DFT results

| formula | symmetry | theory | CIELAB lightness | a* (CIELAB colour) | b* (CIELAB color) | C*ab |
|---|---|---|---|---|---|---|
| SrNiAgGe | P4/nmm | r2SCAN meta-GGA | 78 | 1 | 12 | 12 |
| L21 Ni₂TaAl | - | r2SCAN meta-GGA | 73 | -6 | 4 | 7 |
| La2IrSn4 | Amm2 | r2SCAN meta-GGA | 74 | 2 | 2 | 2 |
| Zr6PdBi2 | P-62m | r2SCAN meta-GGA | 77 | 2 | 4 | 5 |
| Zr4RhZn3 | P4/mmm | r2SCAN meta-GGA | 80 | -1 | 6 | 6 |
| AgAu6In | Amm2 | r2SCAN meta-GGA | 87 | 0.00 | 15 | 15 |
| Y₂Ir₄GaSn₃ | P-4m2 | r2SCAN meta-GGA | 76 | -2 | 4 | 4 |
| Er₂Ni₃B₆ | Cmmm | r2SCAN meta-GGA | 78 | 4 | 5 | 6 |
| Mg2HfIn4 | Cmmm | r2SCAN meta-GGA | 81 | 2 | 0.00 | 2 |
| HfPd₂Al₅ | I4/mmm | r2SCAN meta-GGA | 80 | 0.00 | 1 | 1 |
| Nb₁₂Bi₃Sb | Pmmm | r2SCAN meta-GGA | 81 | -3 | 2 | 3 |
| UPd₂Al₃ | P6/mmm | r2SCAN meta-GGA | 77 | -1 | 11 | 11 |
| TiVAl | P63/mmc | r2SCAN meta-GGA | 81 | -1 | 4 | 5 |
| NiIrCuGa | Pmmm | r2SCAN meta-GGA | 80 | 0.00 | 1 | 2 |
| Ti2Ta2NbC5 | R3m | r2SCAN meta-GGA | 66 | 4 | -3 | 5 |
| HfTi₂AlN | P4/mmm | r2SCAN meta-GGA | 77 | -2 | -3 | 3 |